## MnNi3Al4 (P4/mmm)
DFT-r2SCAN results
remark: metallic, and in good metals electrons carry most of the heat
bulk-to-shear modulus ratio: 1.72
longitudinal sound velocity: 6.52 km/s
transverse acoustic velocity: 3.73 km/s
average sound velocity: 4.15 km/s
Debye characteristic temperature: 536 K
minimal lattice thermal conductivity (k$_{min}$): 1.5 W m⁻¹ K⁻¹

## Sc$_4$AgGaAl$_2$ (R$\bar{3}$m, rhombohedral)
DFT-r2SCAN results
partial DOS of Sc 3d states at E$_F$ per eV and Sc atom: 1.06
partial DOS of Ag 4d states at E$_F$ per eV and Ag atom: 0.20
partial DOS of Ga 4s states at E$_F$ per eV and Ga atom: 0.020
partial DOS of Ga 4p states at E$_F$ per eV and Ga atom: 0.28
partial DOS of Al 3p states at E$_F$ per eV and Al atom: 0.27

## Rb2YBiSe4 (P2/m)
r2SCAN+rVV10 results
bulk-to-shear modulus ratio: 1.69
longitudinal sound velocity: 3.68 km/s
transverse acoustic velocity: 2.12 km/s
average sound velocity: 2.35 km/s
Debye characteristic temperature: 223 K
minimal lattice thermal conductivity (k$_{min}$): 0.45 W m⁻¹ K⁻¹

## IrPdZnIn (Pmmm, orthorhombic)
DFT-r2SCAN results
remark: metallic, and in good metals electrons carry most of the heat
bulk-to-shear modulus ratio: 2.90
longitudinal sound velocity: 4.50 km/s
transverse acoustic velocity: 2.19 km/s
average sound velocity: 2.46 km/s
Debye characteristic temperature: 294 K
minimal lattice thermal conductivity (k$_{min}$): 0.80 W m⁻¹ K⁻¹

## Cs$_2$(SeH)I (P2$_1$/m, monoclinic)
r2SCAN+rVV10 results
main component V$_{zz}$ of the EFG tensor at I: 3.27 ×10²¹ V/m²
asymmetry parameter η of the I EFG tensor: 0.00
I quadrupolar coupling constant C$_Q$ (absolute value): 54.3 MHz
highest zero-field quadrupole resonance frequency of the I nuclei: 16.3 MHz

## NaLiInF5 (C2/c)
DFT-r2SCAN results
energy above hull (E$_{hull}$): 24 meV per atom
cohesive energy: 4.13 eV per atom
density: 3.66 g/cm3

## CdZnTe2 (Cm)
r2SCAN+rVV10 results
bulk-to-shear modulus ratio: 2.57
longitudinal sound velocity: 3.52 km/s
transverse acoustic velocity: 1.78 km/s
average sound velocity: 2.00 km/s
Debye characteristic temperature: 189 K
minimal lattice thermal conductivity (k$_{min}$): 0.40 W m⁻¹ K⁻¹

## CuRhSe$_2$ (P2$_1$/m, monoclinic)
DFT-r2SCAN results
minimum Cu–Se interatomic distance: 2.28 Å
minimum Rh–Se interatomic distance: 2.46 Å

## C$_6$H$_2$N$_6$O$_2$ (P2$_1$/c, monoclinic)
r2SCAN+rVV10 results
band-gap shift per unit pressure: -7.2 meV/GPa
computed change in band gap per unit volumetric strain: 0.16 eV
computed change in the smallest direct energy gap per unit volumetric strain: 0.14 eV
B: 22.2 GPa

## Tl5Sb2Br12 (C2/m)
r2SCAN+rVV10 results
ΔE$_f$: -0.7 eV per atom

## Zr$_4$Sb$_3$ (I$\bar{4}$3d, cubic)
DFT-r2SCAN results
density of states at the Fermi level: 0.72 per eV per atom

## AcAg$_2$Zn$_3$ (P6/mmm, hexagonal)
DFT-r2SCAN results
free-carrier plasma frequency: 5.31 eV
Fermi velocity v$_F$ (rms): 6.67 ×10⁵ m/s
ρλ: 12.6 ×10⁻¹⁶ Ω m²
minimum plasma frequency: 5.10 eV
maximum plasma frequency: 5.70 eV
ρ$_{0λ}$ along the best axis: 11.7 ×10⁻¹⁶ Ω m²

## V$_3$Si$_2$ (P4/mbm, tetragonal)
DFT-r2SCAN results
ΔE$_f$: -0.5 eV per atom

## Mn$_2$FeGeN (P4/mmm, tetragonal)
DFT-r2SCAN results
interband contribution to ε$_2$ at 3 eV: 14
interband contribution to ε$_2$ at 5 eV: 8.0

## Hf2Pd9Au (P4/mmm)
DFT-r2SCAN results
bulk modulus: 182 GPa

## CoGa$_3$ (Cmcm, orthorhombic)
DFT-r2SCAN results
C$_{11}$: 127 GPa
C$_{12}$: 88.7 GPa
C$_{13}$: 91.2 GPa
C$_{22}$: 260 GPa
C$_{23}$: 76.1 GPa
C$_{33}$: 141 GPa

## Ta$_4$Co$_2$C (Fd$\bar{3}$m, cubic)
DFT-r2SCAN results
ΔE$_f$: -0.4 eV per atom

## Ba$_2$Cd(BO$_3$)$_2$ (C2/m, monoclinic)
DFT-HSE06 results
computed E$_g$: 5.0 eV

## Ra$_2$LuO$_3$Cl (P4/nmm, tetragonal)
DFT-r2SCAN results
m$_h$* (ab plane): 1.2 m_0

## ordered W$_{0.0625}$Mo$_{0.9375}$ (Cmmm, orthorhombic)
DFT-r2SCAN results
DOS(E$_F$) (with SOC): 0.53 per eV per atom

## Be(BH$_4$)$_2$ (C2/c, monoclinic)
DFT-HSE06 results
computed E$_g$: 7.7 eV

## FeRhF$_6$ (R$\bar{3}$, rhombohedral)
r2SCAN+U results
mean Fe Bader volume: 7.3 Å³
mean Rh Bader volume: 11.7 Å³
mean F Bader volume: 13.0 Å³

## Nb2CuGa3 (P63/mmc)
DFT-r2SCAN results
average interband ε₂ between 800 and 2500 nm: 36

## La$_4$PtO$_7$ (C2/m, monoclinic)
r2SCAN shifted to the HSE06 gap results
index of refraction at 589 nm for light polarized 60° from the c-axis: 2.12
RI at 589 nm (along b): 2.24
n(589 nm) at 17° from the a axis: 2.26